Calculated properties

Within r2SCAN+rVV10, LaSnBi in Cmcm is found to have a bulk modulus B of 57 GPa.
Within DFT (r2SCAN), Zn2Ca2Sr in Cmmm is found to have a bulk modulus B of 25 GPa.
orthorhombic calcium zirconium trioxide in Pnma was studied in DFT (r2SCAN), where its bulk modulus B equals 163 GPa. Experiment gives it a bulk modulus of 154 GPa.
Within DFT (r2SCAN), Chevrel phase Mo6LiSe8 is found to have a bulk modulus B of 41 GPa.